Calculated properties

[HSE06 hybrid DFT] Ba2TlNbO6 (C2/m): ΔEf = -2.47 eV per atom
[LDA+U] calcium chromium sulfide CaCr2S4 (No. 10), magnetic ordering: UUD: magnetization M = 0.29 μB/atom